Simulation summary

According to transition-state theory on optB88-vdW//r²SCAN+rVV10, the reaction C8H20NSi* + H2O → SiMe2(nBu)(NMe2) + OH* at a full inhibitor layer of butyl(dimethylamino)dimethylsilane (bound by SiMe2(nBu)(NMe2) → SiC8H20N* + ½ H2; 1.3 per nm²) on bare Cu(111) surface (1.48 nm² cell, gas at 10 Pa) (remark: r2SCAN+rVV10 missed its lab check on layers' densities and losses) has an E<sub>a</sub>(from adsorbed state, 250 °C) in the Arrhenius rate law of 1.10 eV, a log10 of the forward rate constant from the adsorbed state (s⁻¹) at 250 °C of -0.2, a log10 of the reverse rate constant in s⁻¹ at 250 °C of -3.0, an E<sub>a</sub>,des of the gaseous product at 250 °C (Arrhenius) of 1.27 eV, a log10 of the desorption rate constant of the gaseous product in s⁻¹ at 250 °C of 6.2 and a lg of the reactive collision probability at the surface at 250 °C of -10.8. According to transition-state theory on optB88-vdW//r²SCAN+rVV10, the reaction [C4H9S]* + MoO2Cl2 → Cl* + [C4H9S]MoO2Cl at a full inhibitor layer of butanethiol (bound by BuSH + F* → C4H9S* + HF; 4.2 per nm²) on fluorine-functionalized amorphous HfO<sub>2</sub> at a coverage of 6.7 F/nm² (1.19 nm² cell, gas at 10 Pa) (remark: not checked against measurements; an unconfirmed saddle; one patch of a glass that a learned potential made; the slab has a lower form; with estimated vibrations) has an E<sub>a</sub>(from adsorbed state, 400 °C) in the Arrhenius rate law of 0.40 eV, a log10 of the forward rate constant from the adsorbed state (s⁻¹) at 400 °C of 10.2, a log10 of the reverse rate constant in s⁻¹ at 400 °C of 11.3 and a lg of the reactive collision probability at the surface at 400 °C of -2.3. According to transition-state theory on optB88-vdW//r²SCAN+rVV10, the reaction Hf(NMe2)4 → C8H23HfN4* + H* (by C-H scission, on the surface's metal atoms; Hf(NMe2)4 = tetrakis(dimethylamido)hafnium) at a full inhibitor layer of aniline (bound by aniline → C6H6N* + ½ H2; 3.5 per nm²), less one molecule per cell, on 0.50 ML O/W(110) in the (2×1) phase (3-fold hollow sites) (1.70 nm² cell, gas at 10 Pa) (remark: not checked against measurements; with estimated vibrations) has an E<sub>a</sub>(from adsorbed state, 250 °C) in the Arrhenius rate law of 0.49 eV, a log10 of the forward rate constant from the adsorbed state (s⁻¹) at 250 °C of 3.4 and a lg of the reactive collision probability at the surface at 250 °C of -4.1. According to transition-state theory on optB88-vdW//r²SCAN+rVV10, the reaction Hf(MeCp)2Me2 → C14H19Hf* + H* (by C-H scission; Hf(MeCp)2Me2 = dimethylbis(methylcyclopentadienyl)hafnium) at a full inhibitor layer of (dimethylamino)trimethylsilane (bound by SiMe3(NMe2) → SiC5H14N* + ½ H2; 1.9 per nm²) on bare Ru(0001) surface (1.57 nm² cell, gas at 10 Pa) (remark: not checked against measurements; the inhibitors move aside, over an unknown barrier; with estimated vibrations) has an E<sub>a</sub>(from adsorbed state, 250 °C) in the Arrhenius rate law of 1.16 eV, a log10 of the forward rate constant from the adsorbed state (s⁻¹) at 250 °C of 0.1, a log10 of the reverse rate constant in s⁻¹ at 250 °C of 7.9 and a lg of the reactive collision probability at the surface at 250 °C of -10.6. At the transition-state theory on r²SCAN+rVV10 level, the reaction N-H* + NiCp2 → N-Ni(C5H5)* + CpH (NiCp2 = bis(cyclopentadienyl)nickel) on a-Si<sub>3</sub>N<sub>4</sub> slab terminated by NH<sub>2</sub> (4.3 nm⁻²) and NH (4.3 nm⁻²) (1.16 nm² cell, gas at 10 Pa) (remark: this method missed its lab check on sticking probabilities; a lower path may exist; a spin crossing wasn't calculated; its edge-sharing tetrahedra may be unusually reactive; one patch of a glass that a learned potential made; the slab has a lower form) shows an E<sub>a</sub>(from adsorbed state, 250 °C) in the Arrhenius rate law of 1.35 eV, a log10 of the frequency factor for reaction of the adsorbed molecule in s⁻¹ at 250 °C of 10.1, a log10 of the forward rate constant from the adsorbed state (s⁻¹) at 250 °C of -2.9, a log10 of the reverse rate constant in s⁻¹ at 250 °C of 7.1 and a lg of the reactive collision probability at the surface at 250 °C of -13.4. According to transition-state theory on rev-vdW-DF2//r²SCAN+rVV10, the reaction Hf(NMe2)4 → Hf(NMe2)3* + NMe2* (Hf(NMe2)4 = tetrakis(dimethylamido)hafnium) at a full inhibitor layer of butanethiol (bound by BuSH → C4H9S* + ½ H2; 6.5 per nm²), less one molecule per cell, on bare NiAl(110) slab (0.92 nm² cell, gas at 10 Pa) (remark: not checked against measurements; a lower path may exist; a surface atom is drawn up, over an unknown barrier; an inhibitor lifts off the surface, over an unknown barrier; an unconfirmed saddle; includes a rearrangement of the surface; the inhibitors move aside, over an unknown barrier; the reference layer relaxed to a lower form; with estimated vibrations) has an E<sub>a</sub>(from adsorbed state, 250 °C) in the Arrhenius rate law of 2.60 eV, a log10 of the forward rate constant from the adsorbed state (s⁻¹) at 250 °C of -16.5 and a log10 of the site-normalised forward rate (s⁻¹) at 250 °C, reverse step neglected of -25.5. According to transition-state theory on optB88-vdW//r²SCAN+rVV10, the reaction MoO2Cl2 → MoOCl2* + O* at a full inhibitor layer of butanethiol (bound by BuSH → C4H9S* + ½ H2; 5.0 per nm²), less one molecule per cell, on 0.50 ML O/Mo(110) in the (2×1) phase (3-fold hollow sites) (1.82 nm² cell, gas at 10 Pa) (remark: not checked against measurements; from a constrained structure, not a true saddle; the inhibitors move aside, over an unknown barrier; the reference layer relaxed to a lower form; the top may be a constrained point on the way into the layer; with estimated vibrations) has an E<sub>a</sub>(from adsorbed state, 400 °C) in the Arrhenius rate law of 0.77 eV, a log10 of the forward rate constant from the adsorbed state (s⁻¹) at 400 °C of 6.1, a log10 of the reverse rate constant in s⁻¹ at 400 °C of 2.8 and a log10 of the site-normalised forward rate (s⁻¹) at 400 °C, reverse step neglected of -1.7. According to transition-state theory on rev-vdW-DF2//r²SCAN+rVV10, the reaction C4H10O3P* + H2 → BuPO3H2 + H* at a full inhibitor layer of butylphosphonic acid (bound by BuPO3H2 + OH* → PC4H10O3* + H2O; 3.4 per nm²) on Mo native oxide, modeled as a-MoO<sub>3</sub> with 4.1 OH/nm² (1.46 nm² cell, gas at 10 Pa) (remark: r2SCAN+rVV10 missed its lab check on layers' densities and losses; an upper limit; from a constrained structure, not a true saddle; one patch of a glass that a learned potential made; the reference surface relaxed to a lower form; with estimated vibrations) has an E<sub>a</sub>(from adsorbed state, 250 °C) in the Arrhenius rate law of 1.38 eV, a log10 of the forward rate constant from the adsorbed state (s⁻¹) at 250 °C of -1.6 and a lg of the reactive collision probability at the surface at 250 °C of -14.4. According to transition-state theory on r²SCAN+rVV10, the reaction Ru(tmm)(CO)3 → Ru(tmm)(CO)2* + CO* (Ru(tmm)(CO)3 = tricarbonyl(trimethylenemethane)ruthenium) at a full inhibitor layer of methanesulfonic acid (bound by MeSO3H → CH3SO3* + ½ H2; 5.6 per nm²), less one molecule per cell, on bare TiN(100) (1.78 nm² cell, gas at 10 Pa) (remark: not checked against measurements; its electronic state is in doubt; with estimated vibrations) has an E<sub>a</sub>(from adsorbed state, 250 °C) in the Arrhenius rate law of 1.82 eV, a log10 of the frequency factor for reaction of the adsorbed molecule in s⁻¹ at 250 °C of 11.3, a log10 of the forward rate constant from the adsorbed state (s⁻¹) at 250 °C of -6.2, a log10 of the reverse rate constant in s⁻¹ at 250 °C of 2.3 and a log10 of the site-normalised forward rate (s⁻¹) at 250 °C, reverse step neglected of -12.8. At the transition-state theory on rev-vdW-DF2//r²SCAN+rVV10 level, the reaction MoCl5 → MoCl4* + Cl* at a full inhibitor layer of bis(dimethylamino)dimethylsilane (bound by SiMe2(NMe2)2 → SiC4H12N* + C2H6N*; 1.3 per nm²) on distorted bare cubic TaN(100) surface (1.54 nm² cell, gas at 10 Pa) (remark: not checked against measurements; its electronic state is in doubt; the ideal slab's distortion is peculiar to this cell; with estimated vibrations) shows an E<sub>a</sub>(from adsorbed state, 400 °C) in the Arrhenius rate law of 1.35 eV, a log10 of the forward rate constant from the adsorbed state (s⁻¹) at 400 °C of 3.1, a log10 of the reverse rate constant in s⁻¹ at 400 °C of 8.0 and a log10 of the site-normalised forward rate (s⁻¹) at 400 °C, reverse step neglected of 3.0. According to transition-state theory on optB88-vdW//r²SCAN+rVV10, the reaction C2H5O* + H2O → EtOH + OH* at a full inhibitor layer of ethanol (bound by EtOH + OH* → C2H5O* + H2O; 3.4 per nm²) on native oxide of tungsten, modeled as amorphous WO<sub>3</sub> with 4.1 OH per nm² (1.46 nm² cell, gas at 10 Pa) (remark: r2SCAN+rVV10 missed its lab check on layers' densities and losses; a lower path may exist; one patch of a glass that a learned potential made) has an E<sub>a</sub>(from adsorbed state, 250 °C) in the Arrhenius rate law of 1.37 eV, a log10 of the forward rate constant from the adsorbed state (s⁻¹) at 250 °C of 2.0, a log10 of the reverse rate constant in s⁻¹ at 250 °C of 10.5 and a lg of the reactive collision probability at the surface at 250 °C of -10.1. At the transition-state theory on r²SCAN+rVV10 level, the reaction Mo(NtBu)2(NMe2)* + H2 → MoH(NtBu)2* + HNMe2 (with further changes of bonds) on amorphous TiO<sub>2</sub> at a coverage of 4.1 OH/nm² after conversion of one O-H* site to O-Mo(NᵗBu)₂(NMe₂)* by Mo(NᵗBu)₂(NMe₂)₂ with release of HNMe₂ (1.46 nm² cell, gas at 10 Pa) (remark: not checked against measurements; one patch of a glass that a learned potential made; other bonds change too; the precursor's own reaction is doubtful) shows an E<sub>a</sub>(from adsorbed state, 250 °C) in the Arrhenius rate law of 0.46 eV, a log10 of the frequency factor for reaction of the adsorbed molecule in s⁻¹ at 250 °C of 11.2, a log10 of the forward rate constant from the adsorbed state (s⁻¹) at 250 °C of 6.8, a log10 of the reverse rate constant in s⁻¹ at 250 °C of 4.4, an E<sub>a</sub>,des of the gaseous product at 250 °C (Arrhenius) of 0.98 eV and a log10 of the prefactor of desorption of the gaseous product in s⁻¹ at 250 °C of 17.4.